DFT results

| Compound | System | Method | Mean length of its Si-Si bonds to the surface (before the kick) [Å] | Si-Cl bond length within the group (before the kick) [Å] | net charge of the group from Bader analysis before the impulse [e] |
|---|---|---|---|---|---|
| H/Si(111) (initially one H atop each surface Si) with 7.8 × 10¹⁴ cm⁻² of the H replaced by Cl | recoil ejection of SiCl from the surface, kick along the outward normal to the group SiCl as a whole, which has 3 Si-Si bonds to the surface and whose Si lies 2.06 Å below the highest atom, 1.15 nm² cell at 0 K | r²SCAN | 2.35 | 2.06 | -0.03 |